At the DFT (PBEsol) level, Pt$_{3}$Rb$_{2}$Se$_{4}$ [#69] shows a volume of 27.0 Å³ per atom.
According to DFT-LDA, BiInS3 [P21/m] has a volume of 24.0 Å³ per atom.
According to PET-OMat-S (machine-learned potential), AuHf$_{4}$C$_{2}$As [#187] has a volume of 16.2 Å³ per atom.
According to WC, Zn$_{2}$AuRu [#225] has a volume of 14.0 Å³ per atom.
According to HSEsol, La$_{2}$MgSc [#25] has a volume of 29.5 Å³ per atom.
At the DFT (PBEsol) level, LaMnGa [P4/nmm] (remark: not the ground state) shows a volume of 21.1 Å³ per atom.
According to r2SCAN meta-GGA, In$_{2}$ZnZr [#123] has a volume of 20.0 Å³ per atom.
At the DFT (PBEsol) level, Cu$_{5}$Ag$_{3}$ [#65] shows a volume of 13.4 Å³ per atom.